Crystal	Symmetry	Method	Formation energy from the elements [eV atom⁻¹]
Y3Ir2In3	P-62m	DFT-r2SCAN	-0.74
BaSrZnP2	Cmc21, orthorhombic	r2SCAN+rVV10	-1.08
Fe12Rh	R-3	DFT-r2SCAN	-0.03
ordered Mg0.5Zn0.5S	Pna21, orthorhombic	r2SCAN+rVV10	-1.30